| Compound | Space group | Case | Functional | Remark | Result |
|---|---|---|---|---|---|
| Ba3ZrTi2O9 | P-3m1, no. 164 | neutral Zr-on-Ba antisite defect (site 2 of 2), 30-atom host supercell | PBEsol+SOC | doubtful: the moment doesn't fit the electron count, so bands are partly filled on this k-mesh | net spin magnetic moment per cell 0.703 μB; highest spin moment of any atom 0.263 μB; maximum on-site orbital magnetic moment (absolute value) 0.033 μB |
| Zn2TiO4 | Fd-3m | neutral Ti vacancy, 28-atom cell | DFT-PBEsol | - | net spin magnetic moment per cell 4 μB; highest spin moment of any atom 0.633 μB |